Simulation summary

| Crystal | Symmetry | Case | Theory | Remark | Result |
|---|---|---|---|---|---|
| rhombohedral perovskite AlLaO3 | - | F incorporated on the O sublattice complexed with a La vacancy, energetically preferred configuration in each charge state | HSEsol | rough, as the host's stress is far from linear; not checked against measurements | relaxation volume in charge state -1 with the Fermi level at the valence band maximum -0.3 Å^3; Ω_rel for q = -1 with EF at the conduction-band minimum 1.4 Å^3 |
| beta-Ga2O3 | - | Be incorporated on the Ga sublattice complexed with F incorporated on the O sublattice, energetically preferred configuration in each charge state | DD-r2SCAN | not checked against measurements | defect relaxation volume for q = 0 -5.8 Å^3; rate of change of formation energy with (001) in-plane biaxial tensile strain at charge 0 176 meV/%; dE_f/dε (uniaxial stress ∥ [100], tensile ε > 0, q = 0) 41 meV/% |
| corundum (Al2O3) | - | Ca incorporated on the Al sublattice complexed with Si incorporated on the Al sublattice, energetically preferred configuration in each charge state | DD-r2SCAN | not checked against measurements | relaxation volume in charge state +1 with the Fermi level at the valence band maximum 9.1 Å^3; Ω_rel for q = +1 with EF at the conduction-band minimum 17.2 Å^3 |
| hexagonal GaN | - | As incorporated on the N sublattice complexed with P incorporated on the N sublattice, energetically preferred configuration in each charge state | r2SCAN | not checked against measurements | relaxation volume in charge state +2 with the Fermi level at the valence band maximum 30.0 Å^3; Ω_rel for q = +2 with EF at the conduction-band minimum 41.5 Å^3; rate of change of the formation energy with equibiaxial tensile strain in (001), charge +2, Fermi level at the top of the valence band -475 meV/%; strain sensitivity of the defect formation energy under [100] uniaxial tensile stress, signed minimum over orientations (q = +2, Fermi level at VBM) -244 meV/%; maximum strain derivative of the defect formation energy over orientations, uniaxial tension along [100], charge state +2, Fermi level at the VBM 4 meV/% |
| 4H-SiC | P63mc | Ga incorporated on the Si sublattice complexed with an interstitial O atom, energetically preferred configuration in each charge state | HSE06 | the pair may not be bound; not checked against measurements | relaxation volume in charge state -1 with the Fermi level at the valence band maximum 14.6 Å^3; Ω_rel for q = -1 with EF at the conduction-band minimum 14.2 Å^3; rate of change of the formation energy with equibiaxial tensile strain in (001), charge -1, Fermi level at the top of the valence band -451 meV/%; strain sensitivity of the defect formation energy under [100] uniaxial tensile stress, signed minimum over orientations (q = -1, Fermi level at VBM) -244 meV/%; maximum strain derivative of the defect formation energy over orientations, uniaxial tension along [100], charge state -1, Fermi level at the VBM -48 meV/% |
| tetragonal Ti2CN | I41/amd | V_C–Cl complex, nearest neighbours of Cl: 6 Ti, 5 N, 7 C, one N displaced from its lattice site to an C site | r2SCAN | rough, from a coarse k-mesh | relaxation volume 11.0 Å^3 |
| ZrHfO4 | Pc | C incorporated on the O sublattice complexed with Ta incorporated on the Hf sublattice, alloy with ordered site occupancies, energetically preferred defect structure taken separately for each charge | DD-r2SCAN | not checked against measurements | relaxation volume in charge state -1 with the Fermi level at the valence band maximum 3.2 Å^3; Ω_rel for q = -1 with EF at the conduction-band minimum 1.1 Å^3; rate of change of the formation energy with equibiaxial tensile strain in (001), charge -1, Fermi level at the top of the valence band -36 meV/%; slope of defect formation energy vs. tensile strain, uniaxial stress along [100], charge -1, Fermi level at the valence band edge 7 meV/% |
| cubic ZnSe | - | Ag incorporated on the Zn sublattice, energetically preferred configuration in each charge state | r2SCAN | not checked against measurements | relaxation volume in charge state -1 with the Fermi level at the valence band maximum 6.9 Å^3; Ω_rel for q = -1 with EF at the conduction-band minimum -3.6 Å^3; rate of change of the formation energy with equibiaxial tensile strain in (001), charge -1, Fermi level at the top of the valence band -23 meV/%; slope of defect formation energy vs. tensile strain, uniaxial stress along [110], charge -1, Fermi level at the valence band edge -12 meV/% |
| zinc-blende GaP | F-43m | Cr on Ga's site, in its lowest form at each charge | r2SCAN | not checked against measurements | relaxation volume in charge state -1 with the Fermi level at the valence band maximum 1.6 Å^3; Ω_rel for q = -1 with EF at the conduction-band minimum 4.7 Å^3; lowest (most negative or least positive) strain derivative of the formation energy among defect orientations, (001) biaxial tension, charge state -1, Fermi level at the valence band maximum -74 meV/%; largest (most positive) strain derivative of the formation energy among defect orientations, (001) biaxial tension, charge state -1, Fermi level at the valence band maximum 22 meV/%; strain sensitivity of the defect formation energy under [110] uniaxial tensile stress, signed minimum over orientations (q = -1, Fermi level at VBM) -36 meV/%; maximum strain derivative of the defect formation energy over orientations, uniaxial tension along [110], charge state -1, Fermi level at the VBM 11 meV/% |
| MgO | Fm-3m | Ga on Mg's site next to a vacancy of O, in its lowest form at each charge | r2SCAN | not checked against measurements | defect relaxation volume for q = 0 6.9 Å^3 |
| α-quartz SiO2 | P3221 | Mg incorporated on the Si sublattice complexed with an interstitial Cu atom, energetically preferred configuration in each charge state | r2SCAN | not checked against measurements | relaxation volume in charge state -1 with the Fermi level at the valence band maximum 28.5 Å^3; Ω_rel for q = -1 with EF at the conduction-band minimum 13.6 Å^3; rate of change of the formation energy with equibiaxial tensile strain in (001), charge -1, Fermi level at the top of the valence band -149 meV/%; strain sensitivity of the defect formation energy under [100] uniaxial tensile stress, signed minimum over orientations (q = -1, Fermi level at VBM) -94 meV/%; maximum strain derivative of the defect formation energy over orientations, uniaxial tension along [100], charge state -1, Fermi level at the VBM -12 meV/% |
| hafnon (HfSiO4) | - | Co incorporated on the Hf sublattice, energetically preferred configuration in each charge state | HSE06 | not checked against measurements | relaxation volume in charge state -2 with the Fermi level at the valence band maximum 3.3 Å^3; Ω_rel for q = -2 with EF at the conduction-band minimum -4.6 Å^3 |